Computed values

α-cristobalite SiO2(101) with 4.9 single silanols per nm², band of the Si-O stretch of OH bonded to Hf and Si (mixed with the bend of OH bonded to Si; motion of the slab's own bonds; 2 modes per cell) at the reacting site after the step O-HfCl3* + H2 → O-HfHCl2* + HCl (earlier: HfCl4 binds at O-H and loses Cl as HCl), 1.6 nm² cell / rev-vdW-DF2 (remark: not checked against measurements; the product may have lower forms; less sure, as it couples to atoms that were held) / IR intensity per cell from the dynamic dipole normal to the surface: 17 km/mol